Calculated properties

elementary step MoF6* → MoF5* + F* on CH3-covered Mo(321) with 5.4 preadsorbed CH3 per nm², 1.11 nm² cell / RPBE//rev-vdW-DF2 (remark: further bonds break past the saddle) / saddle-point energy with respect to the gaseous reactant -1.65 eV